{"compound": "orthorhombic ordered Sn0.25Ge0.25Si0.5O2", "space_group": "Imm2", "system": "ε_[010] = +0.5%, uniaxial", "method": "rigid-ion Morse (force field)", "mean atomic volume [Å³ per atom]": 9.6}
{"compound": "rhombohedral ordered K0.5Li0.5Ta0.5Nb0.5O3", "space_group": "R3", "method": "PBEsol", "remark": "doubtful: it includes the strain energy of another functional's geometry", "ΔEf [eV atom⁻¹]": -2.66}
{"compound": "rhombohedral strontium aluminum hafnium oxide SrAl2HfO6", "space_group": "R32", "method": "SevenNet-l3i5 (machine-learned potential)", "remark": "without LO-TO splitting", "top zone-centre optical mode [cm⁻¹]": 757}
{"compound": "rhombohedral ordered Ta0.2Nb0.8N", "space_group": "R-3m", "method": "r2SCAN+rVV10", "mean atomic volume [Å³ per atom]": 10.9}